SCAN predicts that Rb2SeI6 [Fm-3m] (remark: doubtful) has a directional harmonic mean hole mass ⟨1/m<sub>h</sub>*⟩⁻¹ of 0.805 m_e.